First-principles data

formula & system & method & remark & shortest bond length Hf-O [Å] & longest bond length Hf-O [Å] & bond length Hf-O (to the adsorbate) [Å] \\
\hline
HfO$_2$($\bar{1}$11) (monoclinic, hydroxylated, 2.3 terminal OH nm⁻² + 2.3 bridging OH nm⁻²) & surface Hf atom (bonded to 6 O, and to O of the adsorbate; 1.8 Å below the adsorbate-free surface's top heavy atom; one of 2 alike) beside the adsorbed product of the step O-Hf(OtBu)3* + H2O → O-Hf(OH)(OtBu)2* + tBuOH (earlier: Hf(OtBu)4 binds at O-H and loses OtBu as tBuOH), surface coverage 0.76 nm⁻² & r2SCAN+rVV10 & the product may have lower forms & 2.05 & 2.29 & 2.22 \\